Simulation summary

With r²SCAN+U with independent particles and r²SCAN+U's gap, we obtain for ScCuLa2O6 (space group P21/c) a spread in the absorption edge across light polarizations of 0.03 eV, an electronic contribution to the relative permittivity at the independent-particle level of 6.64 and a linear absorption coefficient at a wavelength of 589 nm of 23.51 per μm.
Calculations on a Be2YbP2(0001) slab (space group P-3m1) with r²SCAN+rVV10 yield an E_surf of 0.85 J/m2.
Experiment gives VB2 (P6/mmm) a Young's modulus of 510 GPa. With r²SCAN, we obtain for VB2 (space group I41/amd) a modulus of rigidity (G) of 241 GPa and a Young's modulus (Y) of 570 GPa.
With r²SCAN, we obtain for a FeHg3O6(001) slab (space group P-1) an E_surf of 0.19 J/m2.
Calculations on LaBa4O4 (space group I4/m) with r²SCAN yield a polarization contrast in reflectance at 555 nm of 37 points.
With isotropic Eliashberg theory in r²SCAN, we obtain for Ti2Ge2N5 (space group P-3m1) a superconducting critical temperature T_c from the isotropic Eliashberg equations of 6.1 K.
With r²SCAN, for the best-conducting or the mean polarisation, we obtain for PtAu2Al6 (space group I4/mmm) a lowest plasmon resonance energy (max-conductivity or avg. polarization) of 2.59 eV.
Calculations on K4AuO (space group Cmcm) with r²SCAN, from the Fermi surface yield a mean plasma energy ħω_p of 1.70 eV.
Experimentally, TaSbO4 (Pna21) has a density of 7.53 g/cm³ (stibiotantalite). Calculations on TaSbO4 (space group Pna21) with r²SCAN+rVV10 yield a density ρ of 7.63 g/cc, a decomposition energy ΔE_d (compound minus competing phases) of -40 meV atom⁻¹ and an E_coh of 6.23 eV per atom.
Calculations on Ta4Sr3KO12 (space group P4/mmm) with r²SCAN yield a bulk modulus B_0 of 204 GPa.
With HSE06, we obtain for Sn6Tl6MgRb6 (space group R-3) a calculated minimum direct band gap of 0.95 eV and a calculated band gap with SOC of 0.69 eV.
Calculations on ZnCuSe2 (space group R3m) (wavelength: 633, thickness: 10) with PBEsol, from the optical spectrum yield a Drude plasma energy ħω_p of 3.15 eV.
Calculations on MoVCaSrO6 (space group P21) (wavelength: 633, thickness: 10) with r²SCAN, for the best-conducting or the mean polarisation (remark: above a zero of ε1 at 0.29 eV that is too damped to count) yield a lowest plasmon resonance energy (max-conductivity or avg. polarization) of 2.00 eV.
With r²SCAN, we obtain for FeCuSe2 (space group P-4m2) (temperature: 300) (remark: without scattering by spins) a r2SCAN-BTE phonon thermal conductivity at room temperature, maximised over all directions of 8.72 W/m·K, an isotopically pure average lattice thermal conductivity at room temperature (r2SCAN, BTE) of 8.43 W/m·K, a phononic thermal conductivity κ_ph parallel to the crystallographic a axis at room temperature from the BTE at the r2SCAN level of 8.72 W/m·K, a b-axis lattice thermal conductivity at room temperature from the Boltzmann transport equation with r2SCAN of 8.72 W/m·K and a c-axis κ_lat at room temperature from first-principles Boltzmann transport (r²SCAN) of 7.59 W/m·K.
With r²SCAN, we obtain for a ZrHf2C3(01-12) slab (space group P-3m1) a WF of 4.10 eV.
Calculations on chalcopyrite GaCuS2 (carriers: both) with a thermal average over PBEsol's bands (fitted to HSE06's) yield an electron conductivity mass m*_c from the HSE06 band structure of 0.211 m₀.